We ran hybrid DFT (HSE06) on a Rh-on-Si substitution (Rh_Si) in 3C-silicon carbide (charge-state-specific ground-state geometry) (remark: the spin is unsure; not checked against measurements) and found that its minimum eigenvalue of the elastic dipole tensor P(q = -1), electron chemical potential at the VBM (positive for a defect that expands the host) is 4.6 eV, its intermediate principal double-force moment of the defect (elastic dipole, positive = expansive), charge -1, Fermi level at the top of the valence band is 10.6 eV and its most positive principal value of the elastic dipole tensor for charge state -1, Fermi level pinned at the VBM (positive for an expansive defect) is 10.6 eV. We ran hybrid DFT (HSE06) on C on O's site next to interstitial H in HfZrO4 in Pc (an ordered alloy, in its lowest form at each charge) (remark: not checked against measurements) and found that its minimum eigenvalue of the elastic dipole tensor P(q = -3), electron chemical potential at the VBM (positive for a defect that expands the host) is 5.4 eV, its intermediate principal double-force moment of the defect (elastic dipole, positive = expansive), charge -3, Fermi level at the top of the valence band is 18.2 eV and its most positive principal value of the elastic dipole tensor for charge state -3, Fermi level pinned at the VBM (positive for an expansive defect) is 24.5 eV. When a F–vacancy defect pair (F_O–V_O) in tetragonal germanium dioxide (minimum-energy geometry along the jump path) is calculated with DFT (PBEsol) (remark: the pair may not be bound; a rival form or path lies close; not checked against measurements), the minimum eigenvalue of the elastic dipole tensor P(q = +3), electron chemical potential at the VBM (positive for a defect that expands the host) is -6.2 eV, the intermediate principal double-force moment of the defect (elastic dipole, positive = expansive), charge +3, Fermi level at the top of the valence band is 10.8 eV and the most positive principal value of the elastic dipole tensor for charge state +3, Fermi level pinned at the VBM (positive for an expansive defect) is 23.6 eV. When interstitial Au (Auᵢ) in diamond-cubic germanium (minimum-energy geometry along the jump path) is calculated with DFT (PBEsol) (remark: the same calculation in r2SCAN missed its lab check), the minimum eigenvalue of the elastic dipole tensor P(q = +1), electron chemical potential at the VBM (positive for a defect that expands the host) is 8.0 eV, the intermediate principal double-force moment of the defect (elastic dipole, positive = expansive), charge +1, Fermi level at the top of the valence band is 10.7 eV and the most positive principal value of the elastic dipole tensor for charge state +1, Fermi level pinned at the VBM (positive for an expansive defect) is 10.7 eV. We ran DD-r2SCAN on the Zn vacancy (V_Zn) in wurtzite zinc oxide (charge-state-specific ground-state geometry) (remark: not checked against measurements) and found that its algebraically smallest eigenvalue of Pij, the elastic dipole tensor, in the 0 charge state (positive if the crystal expands) is 3.8 eV, its median of the three elastic dipole tensor eigenvalues for the defect with charge 0 (positive when the crystal tends to expand) is 4.6 eV and its largest principal value of the elastic dipole tensor in charge state 0 (positive for lattice expansion) is 4.8 eV. We ran RPBE on an O-on-N substitution (O_N) in θ-tantalum nitride in P6̄m2, No. 187 (remark: a doubtful electronic state; not checked against measurements) and found that its lowest principal elastic dipole moment (positive sign: defect expands the lattice) is 0.0 eV, its P2, elastic dipole tensor eigenvalue with P1 ≤ P2 ≤ P3 (positive for expansion) is 0.0 eV and its largest principal value of the elastic dipole tensor (positive for lattice expansion) is 3.7 eV. We ran DD-r2SCAN on a Co-on-Al substitution (Co_Al) in wurtzite aluminum nitride in P6₃mc, No. 186 (charge-state-specific ground-state geometry) (remark: not checked against measurements) and found that its minimum eigenvalue of the elastic dipole tensor P(q = +1), electron chemical potential at the VBM (positive for a defect that expands the host) is -1.8 eV, its intermediate principal double-force moment of the defect (elastic dipole, positive = expansive), charge +1, Fermi level at the top of the valence band is -1.8 eV and its most positive principal value of the elastic dipole tensor for charge state +1, Fermi level pinned at the VBM (positive for an expansive defect) is 7.3 eV. When a B–Mg defect pair (B_C–Mg_C) in cubic diamond (carbon) (charge-state-specific ground-state geometry) is calculated with DFT (r2SCAN), the algebraically smallest eigenvalue of Pij, the elastic dipole tensor, in the 0 charge state (positive if the crystal expands) is 26.5 eV, the median of the three elastic dipole tensor eigenvalues for the defect with charge 0 (positive when the crystal tends to expand) is 29.3 eV and the largest principal value of the elastic dipole tensor in charge state 0 (positive for lattice expansion) is 37.6 eV. We ran DFT (r2SCAN) on an As–O defect pair (As_Ga–O_As) in zinc-blende gallium arsenide in F4̄3m, No. 216 (charge-state-specific ground-state geometry) and found that its minimum eigenvalue of the elastic dipole tensor P(q = +1), electron chemical potential at the VBM (positive for a defect that expands the host) is -13.3 eV, its intermediate principal double-force moment of the defect (elastic dipole, positive = expansive), charge +1, Fermi level at the top of the valence band is -13.3 eV and its most positive principal value of the elastic dipole tensor for charge state +1, Fermi level pinned at the VBM (positive for an expansive defect) is 5.9 eV. When a B-on-Si substitution (B_Si) in hafnium silicate (HfSiO₄) in I4₁/amd, No. 141 (charge-state-specific ground-state geometry) is calculated with HSEsol (remark: the supercell may bias an open shell's anisotropy; not checked against measurements), the algebraically smallest eigenvalue of Pij, the elastic dipole tensor, in the 0 charge state (positive if the crystal expands) is -14.6 eV, the median of the three elastic dipole tensor eigenvalues for the defect with charge 0 (positive when the crystal tends to expand) is -10.0 eV and the largest principal value of the elastic dipole tensor in charge state 0 (positive for lattice expansion) is -4.2 eV. We ran DD-r2SCAN on a N–Cu defect pair (N_O–Cuᵢ) in α-quartz silica in P3₂21, No. 154 (charge-state-specific ground-state geometry) (remark: the supercell may bias an open shell's anisotropy; not checked against measurements) and found that its minimum eigenvalue of the elastic dipole tensor P(q = +1), electron chemical potential at the VBM (positive for a defect that expands the host) is 0.3 eV, its intermediate principal double-force moment of the defect (elastic dipole, positive = expansive), charge +1, Fermi level at the top of the valence band is 2.9 eV and its most positive principal value of the elastic dipole tensor for charge state +1, Fermi level pinned at the VBM (positive for an expansive defect) is 5.4 eV. When F on O's site next to a vacancy of O in monoclinic HfO2 in P21/c (in the lowest form on its migration path) is calculated with DFT (r2SCAN) (remark: a rival form or path lies close; not checked against measurements), the minimum eigenvalue of the elastic dipole tensor P(q = +1), electron chemical potential at the VBM (positive for a defect that expands the host) is -4.5 eV, the intermediate principal double-force moment of the defect (elastic dipole, positive = expansive), charge +1, Fermi level at the top of the valence band is -1.5 eV and the most positive principal value of the elastic dipole tensor for charge state +1, Fermi level pinned at the VBM (positive for an expansive defect) is 1.0 eV. When a Ga–Co defect pair (Ga_Si–Coᵢ) in diamond cubic silicon in Fd3̄m, No. 227 (charge-state-specific ground-state geometry) is calculated with DFT (r2SCAN), the algebraically smallest eigenvalue of Pij, the elastic dipole tensor, in the 0 charge state (positive if the crystal expands) is 2.3 eV, the median of the three elastic dipole tensor eigenvalues for the defect with charge 0 (positive when the crystal tends to expand) is 2.3 eV and the largest principal value of the elastic dipole tensor in charge state 0 (positive for lattice expansion) is 3.8 eV. When interstitial Ga (Gaᵢ) in cassiterite (tin dioxide) (minimum-energy geometry along the jump path) is calculated with DFT (PBEsol) (remark: not checked against measurements), the minimum eigenvalue of the elastic dipole tensor P(q = +3), electron chemical potential at the VBM (positive for a defect that expands the host) is 6.3 eV, the intermediate principal double-force moment of the defect (elastic dipole, positive = expansive), charge +3, Fermi level at the top of the valence band is 9.0 eV and the most positive principal value of the elastic dipole tensor for charge state +3, Fermi level pinned at the VBM (positive for an expansive defect) is 16.5 eV. When a Cd substitutional (Cd_Ru) in hcp ruthenium in P6₃/mmc, No. 194 is calculated with DFT (PBEsol) (remark: this method missed its lab check), the lowest principal elastic dipole moment (positive sign: defect expands the lattice) is 8.7 eV, the P2, elastic dipole tensor eigenvalue with P1 ≤ P2 ≤ P3 (positive for expansion) is 8.7 eV and the largest principal value of the elastic dipole tensor (positive for lattice expansion) is 13.0 eV. When a Cr-on-Al substitution (Cr_Al) in sapphire (alumina) (charge-state-specific ground-state geometry) is calculated with hybrid DFT (HSE06) (remark: the supercell may bias an open shell's anisotropy; not checked against measurements), the minimum eigenvalue of the elastic dipole tensor P(q = -1), electron chemical potential at the VBM (positive for a defect that expands the host) is 5.4 eV, the intermediate principal double-force moment of the defect (elastic dipole, positive = expansive), charge -1, Fermi level at the top of the valence band is 14.1 eV and the most positive principal value of the elastic dipole tensor for charge state -1, Fermi level pinned at the VBM (positive for an expansive defect) is 18.6 eV.